Computed values

* orthorhombic LaAuSe₂ (#58), -1.5% biaxial strain in the (010) plane: PET-OMat-S+D3(BJ) (machine-learned potential) (remark: without LO-TO splitting) highest optical phonon frequency at Γ 224 cm⁻¹
* tetragonal CsKS (#129): DFT (PBEsol) (remark: without LO-TO splitting) highest optical phonon frequency at Γ 187 cm⁻¹